Simulation summary

At the DFT-HSE06 level, Rb4SeTe [No. 166] (under biaxial strain of -3.6% in the (11-20) plane, other dimensions fixed) shows a calculated smallest direct gap of 2.820 eV, an energy relative to the unstrained cell of 12.96 meV/atom and a mean in-plane stress, positive in tension of -1.302 GPa.
At the DFT-HSE06 level, AuGaSe2 [R-3m] shows a calculated band gap of 0.75 eV.
According to DFT-r2SCAN, In5N2As3 [No. 44] has a density of 6.108 g/cm³, a mean distance to the nearest neighbour of 2.323 Å, a lattice constant a of 3.980 Å, a lattice constant b of 20.06 Å, a lattice constant c of 5.630 Å and a mean distance from the In site to its first shell of neighbours of 2.231 Å.
According to MACE-MPA-0 (machine-learned potential), RbPN2 [No. 227] has a bulk modulus of 160 GPa.
According to r²SCAN+SOC, Al4GaPSb4 [No. 160] (+2% (0001) biaxial strain) has a calculated smallest direct gap of 0.248 eV.
At the DFT-HSE06 level, MgScTiCSn [No. 47] (+2.25% [010] uniaxial strain) (remark: without LO-TO splitting) shows a top optical phonon of 595 cm-1.
At the HISS+SOC level, PoO2 [Fm-3m] (+1% biaxial strain in the (001) plane) (remark: without LO-TO splitting) shows a top optical phonon of 488 cm-1.
According to DFT-PBEsol, Cd3BeS4 [No. 215] (under biaxial strain of +1% in the (001) plane, other dimensions fixed) (remark: without LO-TO splitting) has a top optical phonon of 457 cm-1.
According to DFT-r2SCAN, Zn4Ag3Pt [No. 123] (remark: doubtful) has a lattice constant c of 14.20 Å.
At the DFT-PBEsol level, B19 PtV (remark: doubtful: the average over energy may be far from the value at the Fermi level itself, and can even change the other way) shows a density of states within about 0.2 eV of the Fermi level of 0.953 states/eV per atom.
According to DFT-HSE06, In2Ga3P4Sb [R3m] (+0.8% biaxial strain in the (0001) plane) has a calculated band gap of 0.35 eV.
At the WC level, RhPtAl2 [Fm-3m] (remark: doubtful: it includes the strain energy of another functional's geometry) shows an energy of formation of -0.99 eV/atom.
According to LDA (VWN), Ca3PbSe4 [Pmmm] has a calculated band gap of 1.84 eV.
According to DFT-HSE06, RuPtCuAl3 [I4/mmm] has a volume of 13.4 Å³/atom.
At the HISS level, Al2GaInO6 [No. 148] (+1% strain along [0001], no Poisson relaxation) shows a calculated band gap of 6.00 eV.
According to vdW-DF-cx, Bi2CdBa2 [No. 36] (remark: doubtful: it includes the strain energy of another functional's geometry) has an energy of formation of -0.85 eV/atom.
According to DFT-PBEsol, BaSrCa2Sn2 [Pmn21] has a shear modulus (Hill average) of 19.68 GPa, a Young's modulus (Hill average) of 48.72 GPa, a highest zone-centre vibration of the computed cell of 178.9 cm⁻¹, an energy of mixing from BaCaSn and SrCaSn in the Pnma structure of 2.631 meV/atom, a Poisson's ratio (Hill average) of 0.238 and a longitudinal speed of sound in a polycrystal of 3.663 km/s.
According to PBEsol+D3(BJ), soda niter (NaNO3) has an energy of formation of -1.17 eV/atom. Experiment gives NaNO3 (R-3c) a formation enthalpy of -467.85 kJ/mol (298 K).
At the AM05 level, CsCl-type RhMn (+2.4% (110) biaxial strain) (remark: without LO-TO splitting) shows a top optical phonon of 236 cm-1.
According to DFT-HSE06, HfPt2Ni [I4/mmm] has a density of states within about 0.2 eV of the Fermi level of 0.301 states/eV per atom and a mean Fermi velocity of 6.119 10⁵ m/s.
At the DFT-HSE06 level, CV2 [P-3m1] (+5.4% shear strain between [0001] and [1-100]) shows a density of states within about 0.2 eV of the Fermi level of 0.333 states/eV per atom, a mean Fermi velocity of 3.261 10⁵ m/s, an energy relative to the unstrained cell of 3.237 meV/atom and a shear stress of 0.586 GPa.
According to DFT (LDA), ZnFeLa2O6 [No. 148] (remark: doubtful: it includes the strain energy of another functional's geometry) has an energy of formation of -2.81 eV/atom.
At the DFT-PBEsol level, PbSn2Pd6Ca3 [No. 12] shows a density of states within about 0.4 eV of the Fermi level of 0.475 states/eV per atom, a highest zone-centre vibration of the computed cell of 228.8 cm⁻¹ and an energy of mixing from CaPd2Sn and CaPd2Pb in the R-3m structure of 9.160 meV/atom.
According to DFT-PBEsol, BiSnAu [No. 216] has a volume of 26.5 Å³/atom.